Simulation summary

| Crystal | Space group | Functional | Calculated smallest direct gap [eV] | Hole mass (harmonic mean over directions) [m_e] | Shear modulus (Hill average) [GPa] | Young's modulus (Hill average) [GPa] | Elastic constant C11 [GPa] | Elastic constant C12 [GPa] |
|---|---|---|---|---|---|---|---|---|
| NaIrS2 | P-3m1 | HISS | 3.091 | 0.949 | 46.60 | 118.1 | 203.6 | 65.43 |